DFT results

Formula, Method, Result
CdS(112̄0) (P6₃mc)/LiC(112) (Immm), r2SCAN+rVV10, W_sep 0.549 J/m²; shortest nearest-neighbor distance across the interface 2.28 Å; interface dipole Δ 1.39 eV
"Fm-3m Cu(110) on P42/mnm MoO2(100), fit 2", r2SCAN+rVV10, W_sep 1.24 J/m²; shortest nearest-neighbor distance across the interface 1.93 Å; work function of Cu minus that of MoO₂ -1.68 eV